Simulation summary

Compound & Symmetry & Case & Theory & Remark & Result \\
\hline
Mg5Ga4Al4 & I4/m & (100) surface, 7.7 Å film & r²SCAN & doubtful & DOS within ~0.2 eV of E$_{F}$ 0.331 states/eV per atom \\
PtAg$_{8}$ & I4/mmm & - & HISS & - & calculated band gap 0.0 eV \\
WMoS2Te2 & P21/m & I substituting for S (next to 3 W), 1 in 8 & r2SCAN+rVV10 & - & substitution energy E$_{sub}$ 0.8 eV \\
Sc$_{5}$AuAl$_{4}$ & P4/mmm & V$_\text{Sc}^{0}$ defect (site 3 of 3), pure-element reservoirs, 40-atom supercell & r2SCAN-L & doubtful: it includes the strain energy of another functional's geometry & ΔE$_{f}$ 1.5 eV \\